Formula; Space group; Functional; Specific surface energy [J/m2]
Ag2CdSnTe2Se2(101) surface; P1, No. 1; DFT (r2SCAN); 0.28